First-principles data

When Rh₆GeB₃ in P2₁/m, no. 11 is calculated with r²SCAN, the mean Bader charge (Rh) is -0.14 e, the mean Bader charge (Ge) is 0.42 e and the mean Bader charge (B) is 0.14 e.
When Fe₂TiO₅ (ferric titanate) in C2/c, no. 15 is calculated with r2SCAN+U, the mean Bader charge (Fe) is 1.92 e, the mean Bader charge (Ti) is 2.41 e and the mean Bader charge (O) is -1.25 e.
When CuMnIO6 in P42nm is calculated with r²SCAN, the mean Bader charge (Cu) is 1.29 e, the mean Bader charge (Mn) is 1.89 e, the mean Bader charge (I) is 3.44 e and the mean Bader charge (O) is -1.10 e.
When Mg₃In₂Ga₄ in C2/c, no. 15 is calculated with r²SCAN, the mean Bader charge (Mg) is 1.51 e, the mean Bader charge (In) is -0.60 e and the mean Bader charge (Ga) is -0.83 e.
When TiVO₃ in R3c, no. 161 is calculated with r2SCAN+U, the mean Bader charge (Ti) is 2.28 e, the mean Bader charge (V) is 1.67 e and the mean Bader charge (O) is -1.32 e.
We ran r²SCAN on K₈ThMo₆O₂₄ in P1̄, no. 2 and found that its mean Bader charge (K) is 0.88 e, its mean Bader charge (Th) is 2.86 e, its mean Bader charge (Mo) is 2.68 e and its mean Bader charge (O) is -1.08 e.
When B20 cobalt monogermanide in P2₁3, no. 198 is calculated with r²SCAN, the mean Bader charge (Co) is -0.10 e and the mean Bader charge (Ge) is 0.10 e.
When Sc₃Pd₂Zn₇ in R3̄m, no. 166 is calculated with r²SCAN, the mean Bader charge (Sc) is 1.52 e, the mean Bader charge (Pd) is -0.85 e and the mean Bader charge (Zn) is -0.41 e.
We ran r²SCAN on chalcopyrite copper indium sulfide and found that its mean Bader charge (Cu) is 0.53 e, its mean Bader charge (In) is 1.30 e and its mean Bader charge (S) is -0.92 e.
We ran r2SCAN+U on Fe₂P₂O₇ (ferrous pyrophosphate) in C2/m, no. 12 and found that its mean Bader charge (Fe) is 1.52 e, its mean Bader charge (P) is 3.91 e and its mean Bader charge (O) is -1.55 e.
We ran r²SCAN on Sc2MgRu in P4/mmm and found that its mean Bader charge (Sc) is 1.35 e, its mean Bader charge (Mg) is -0.12 e and its mean Bader charge (Ru) is -2.58 e.
When CsMnCr(CN)6 in F-43m is calculated with r²SCAN, the mean Bader charge (Cs) is 0.93 e, the mean Bader charge (Mn) is 1.63 e, the mean Bader charge (Cr) is 1.66 e, the mean Bader charge (C) is 0.77 e and the mean Bader charge (N) is -1.47 e.
When La₄YAs₅ in I4/m, no. 87 is calculated with r2SCAN+rVV10, the mean Bader charge (La) is 1.67 e, the mean Bader charge (Y) is 1.84 e and the mean Bader charge (As) is -1.71 e.
When Tb₃ReO₇ in Amm2, no. 38 is calculated with r²SCAN, the mean Bader charge (Tb) is 2.21 e, the mean Bader charge (Re) is 2.56 e and the mean Bader charge (O) is -1.31 e.
When K₂Sc₂PaS₆ in C2/m, no. 12 is calculated with r2SCAN+rVV10, the mean Bader charge (K) is 0.82 e, the mean Bader charge (Sc) is 1.88 e, the mean Bader charge (Pa) is 2.24 e and the mean Bader charge (S) is -1.27 e.
We ran r2SCAN+rVV10 on C16H14N4NiO6S4 in P-1 and found that its mean Bader charge (Ni) is 0.57 e, its mean Bader charge (C) is 0.41 e, its mean Bader charge (O) is -1.05 e, its mean Bader charge (N) is -0.98 e, its mean Bader charge (H) is 0.26 e and its mean Bader charge (S) is -0.14 e.
When BaMgBiSb in I4/mmm, no. 139 is calculated with r2SCAN+rVV10, the mean Bader charge (Ba) is 1.28 e, the mean Bader charge (Mg) is 1.51 e, the mean Bader charge (Bi) is -2.17 e and the mean Bader charge (Sb) is -0.62 e.
We ran r²SCAN on RuIrGaGe in F4̄3m, no. 216 and found that its mean Bader charge (Ru) is -0.34 e, its mean Bader charge (Ir) is -0.94 e, its mean Bader charge (Ga) is 0.74 e and its mean Bader charge (Ge) is 0.54 e.
When Ca8Pd5Au in I-4 is calculated with r²SCAN, the mean Bader charge (Ca) is 1.32 e, the mean Bader charge (Pd) is -1.78 e and the mean Bader charge (Au) is -1.64 e.
We ran r²SCAN on La₈Mg₂Zn in C2/m, no. 12 and found that its mean Bader charge (La) is 0.34 e, its mean Bader charge (Mg) is -0.62 e and its mean Bader charge (Zn) is -1.50 e.
When Rb₃SnBr₇ in Cm, no. 8 is calculated with r2SCAN+rVV10, the mean Bader charge (Rb) is 0.86 e, the mean Bader charge (Sn) is 1.80 e and the mean Bader charge (Br) is -0.63 e.
We ran r²SCAN on SrSb₂O₆ (strontium metaantimonate) in P6₃/mcm, no. 193 and found that its mean Bader charge (Sr) is 1.72 e, its mean Bader charge (Sb) is 3.05 e and its mean Bader charge (O) is -1.30 e.
When C5H5NO2 in P212121 is calculated with r2SCAN+rVV10, the mean Bader charge (C) is 0.48 e, the mean Bader charge (H) is 0.29 e, the mean Bader charge (O) is -1.26 e and the mean Bader charge (N) is -1.36 e.
We ran r2SCAN+rVV10 on K₄CeY₃S₈ in R3̄m, no. 166 and found that its mean Bader charge (K) is 0.80 e, its mean Bader charge (Ce) is 1.87 e, its mean Bader charge (Y) is 2.04 e and its mean Bader charge (S) is -1.40 e.
When LiPaZrS4 in Imma is calculated with r²SCAN, the mean Bader charge (Li) is 0.90 e, the mean Bader charge (Pa) is 2.20 e, the mean Bader charge (Zr) is 1.99 e and the mean Bader charge (S) is -1.27 e.
We ran r²SCAN on La₂Cu₃Ga in Fmmm, no. 69 and found that its mean Bader charge (La) is 1.45 e, its mean Bader charge (Cu) is -0.70 e and its mean Bader charge (Ga) is -0.79 e.
When KCaBeF5 in C2/c is calculated with r²SCAN, the mean Bader charge (K) is 0.90 e, the mean Bader charge (Ca) is 1.69 e, the mean Bader charge (Be) is 1.78 e and the mean Bader charge (F) is -0.87 e.
We ran r2SCAN+U on NiHfTeO₆ in P3̄1c, no. 163 and found that its mean Bader charge (Ni) is 1.44 e, its mean Bader charge (Hf) is 2.72 e, its mean Bader charge (Te) is 3.41 e and its mean Bader charge (O) is -1.26 e.
We ran r²SCAN on K₂PdO₂ in Immm, no. 71 and found that its mean Bader charge (K) is 0.80 e, its mean Bader charge (Pd) is 0.67 e and its mean Bader charge (O) is -1.13 e.
When HgCrMoF₆ in P3̄1c, no. 163 is calculated with r2SCAN+U, the mean Bader charge (Hg) is 0.05 e, the mean Bader charge (Cr) is 2.04 e, the mean Bader charge (Mo) is 2.18 e and the mean Bader charge (F) is -0.71 e.
When TiVMoO₆ in P4₂nm, no. 102 is calculated with r2SCAN+U, the mean Bader charge (Ti) is 2.41 e, the mean Bader charge (V) is 2.03 e, the mean Bader charge (Mo) is 2.67 e and the mean Bader charge (O) is -1.19 e.
When CuMg₂(PO₄)₂ in P1̄, no. 2 is calculated with r2SCAN+U, the mean Bader charge (Cu) is 1.28 e, the mean Bader charge (Mg) is 1.78 e, the mean Bader charge (P) is 3.88 e and the mean Bader charge (O) is -1.58 e.